First-principles data

| crystal | symmetry | theory | result |
|---|---|---|---|
| Ca2(CN2)F2 | P-3m1 | r²SCAN | field gradient Vzz (Ca) 1.61 ×10²¹ V/m²; field gradient's asymmetry (Ca) 0.00; quadrupole coupling size (Ca) 1.59 MHz; highest NQR line (Ca) 0.341 MHz; field gradient Vzz (C) -4.26 ×10²¹ V/m²; field gradient's asymmetry (C) 0.00 |
| CaRuPF | P4/nmm | r²SCAN | field gradient Vzz (Ca) -0.12 ×10²¹ V/m²; field gradient's asymmetry (Ca) 0.00; quadrupole coupling size (Ca) 0.117 MHz; highest NQR line (Ca) 0.025 MHz; field gradient Vzz (Ru) 6.31 ×10²¹ V/m²; field gradient's asymmetry (Ru) 0.00 |